r2SCAN+SOC run on BaSr8Ca4 (100) surface in I4/m, thickness t = 7.4 Å (remark: doubtful: it includes the strain energy of another functional's geometry) finished: surface energy = 0.45 J/m²
PBEsol+D3 run on Ag2CdSiS2Se2 in Fmm2, (110) surface, 14.1 Å film (remark: doubtful: it includes the strain energy of another functional's geometry) finished: surface energy = 0.87 J/m²
HSE06 run on RhCoPt2 (11-20) surface in R-3m, thickness t = 6.7 Å (remark: doubtful: it includes the strain energy of another functional's geometry) finished: surface energy = 1.96 J/m²
vdW-DF-C09 run on ReCr2O6 (101) surface in P42/mnm, thickness t = 8.0 Å (remark: doubtful: it includes the strain energy of another functional's geometry) finished: surface energy = 1.83 J/m²
GAM run on HgSe in Pmmn, (001) surface, 12.8 Å film (remark: doubtful: it includes the strain energy of another functional's geometry) finished: surface energy = 0.29 J/m²
PET-OMAD-S (machine-learned potential) run on wilkmanite (Ni3Se4) in C2/m, (001) surface, 15.8 Å film finished: surface energy = 1.05 J/m²
r²SCAN run on Zr3Pd5 in P4/mmm, (110) surface, 4.9 Å film finished: surface energy = 1.53 J/m²
PBEsol run on NaMoF6 in Fm-3m, (001) surface, 12.5 Å film finished: surface energy = 0.08 J/m²
vdW-DF3-opt2 run on AlB2-type ScB2 (10-11) surface, thickness t = 4.3 Å (remark: doubtful: it includes the strain energy of another functional's geometry) finished: surface energy = 2.73 J/m²
HISS run on SrGa6 (101) surface in P4/nbm, thickness t = 11.9 Å (remark: doubtful: it includes the strain energy of another functional's geometry) finished: surface energy = 0.79 J/m²
HSE12 run on Hf2NiZnN in P4/nmm, (100) surface, 6.8 Å film (remark: doubtful: it includes the strain energy of another functional's geometry) finished: surface energy = 1.80 J/m²
PBEsol run on K2MgGeSe4 in I-42m, (001) surface, 10.0 Å film finished: surface energy = 0.77 J/m²
PET-OMAD-S (machine-learned potential) run on La2Au (001) surface in Pnma, thickness t = 14.1 Å finished: surface energy = 0.77 J/m²
HSE06 run on PtPd2Ag6 (100) surface in C2/m, thickness t = 16.9 Å (remark: doubtful: it includes the strain energy of another functional's geometry) finished: surface energy = 1.11 J/m²
HSE03 run on TiAl3N4 (100) surface in I4/mmm, thickness t = 10.3 Å (remark: doubtful: it includes the strain energy of another functional's geometry) finished: surface energy = 1.45 J/m²
PBEsol run on IrPtTe6 in R-3, (10-10) surface, 9.4 Å film finished: surface energy = 0.67 J/m²